Calculated properties

SiGa in Pm-3m by PW91 (remark: doubtful: it includes the strain energy of another functional's geometry) => relative energy vs. the I-4m2 polymorph 150.2 meV per atom
CuNiLi2O4 in P2/m by WC (remark: doubtful: it includes the strain energy of another functional's geometry) => relative energy vs. the I-4m2 polymorph -20.51 meV per atom
zincblende Si0.5Ge0.5 in F-43m by GFN1-xTB (tight binding) => relative energy vs. the I-4m2 polymorph -420.5 meV per atom
VWO4 in I-4m2, Imm2 starting structure by PET-OMat-S (machine-learned potential) => relative energy vs. the I-4m2 polymorph 0.00 meV per atom
SnPb in Pm-3m by PW91 (remark: doubtful: it includes the strain energy of another functional's geometry) => relative energy vs. the I-4m2 polymorph -25.27 meV per atom
ordered Sn0.5Ge0.5 in F-43m by PET-OMat-S (machine-learned potential) => relative energy vs. the I-4m2 polymorph -130.6 meV per atom
β-quartz GeO2 by DFT (PBE) => relative energy vs. the I-4m2 polymorph 58.25 meV per atom
SiPb in Pm-3m by DFT (PBE) (remark: doubtful: it includes the strain energy of another functional's geometry) => relative energy vs. the I-4m2 polymorph 23.48 meV per atom
SiSn in P63/mmc by GFN1-xTB (tight binding) (remark: doubtful: it relaxed to a cell whose proportions differ from the given one's by over 8%) => relative energy vs. the I-4m2 polymorph 23.37 meV per atom
high quartz (SiO2) by DFT (PBEsol) => relative energy vs. the I-4m2 polymorph -18.26 meV per atom
SiIn in F-43m by PET-OMAD-S (machine-learned potential) => relative energy vs. the I-4m2 polymorph 133.2 meV per atom
AlCsH4 in Cmc21 by PET-MAD-S 1.6 (machine-learned potential) => relative energy vs. the I-4m2 polymorph 28.50 meV per atom
SnSi2 in Fm-3m by GFN1-xTB (tight binding) => relative energy vs. the I-4m2 polymorph 668.7 meV per atom
PbGe in P63/mmc by DFT (PBE) (remark: doubtful: it includes the strain energy of another functional's geometry) => relative energy vs. the I-4m2 polymorph 17.40 meV per atom
HfZrO4 in Cmmm by DFT (PBEsol) => relative energy vs. the I-4m2 polymorph 21.46 meV per atom
GeSb2Te4 in R-3m by MACE-MPA-0 (machine-learned potential) (remark: doubtful: it includes the strain energy of another functional's geometry) => relative energy vs. the I-4m2 polymorph 24.92 meV per atom